HfSnGe2O8 in C222 by DFT (PBE) → transverse acoustic velocity vT in polycrystalline form 3.082 km s⁻¹, θD from elastic constants 442.3 K
CuNbO₃ (copper niobium oxide) in R3̄c, No. 167, (112̄0) surface, 5.1 Å thick film by AM05 → E_vac − E_VBM 5.61 eV
Mg₅ZnGaAl₃O₁₂ in Cm, No. 8 by r2SCAN+D3(BJ)-ATM (remark: doubtful: it includes the strain energy of another functional's geometry) → mixing enthalpy with respect to Cm Zn₆GaAl₃O₁₂ and Cm Mg₆GaAl₃O₁₂ -0.204 meV per atom
hcp cobalt metal in P6₃/mmc, No. 194, Zn on a lattice site, dopant: Zn, 6.25% by DFT (LDA) → DOS near EF (about ±0.4 eV) 0.936 states/eV per atom, DOS spin polarization near EF -59.88 %, total spin moment ms of the cell 23.64 μ_B, highest spin moment of any atom 1.600 μ_B